Computed values

Within rVV10, CClF3 (Cmc2_1, No. 36) (under 4 GPa) (remark: without LO-TO splitting) is found to have a highest Γ-point phonon frequency of 1083 cm-1.
CoIr3Ge2 (P-6m2) was studied in PET-OMat-S (machine-learned potential) (remark: without LO-TO splitting), where its highest Γ-point phonon frequency equals 266 cm-1.